Within HSE, Ga4ZrO8 [C2/m] is found to have a theoretical smallest direct gap of 4.71 eV, a D_calc of 5.40 g cm⁻³ and a ΔE vs. competing phases of 31 meV atom⁻¹.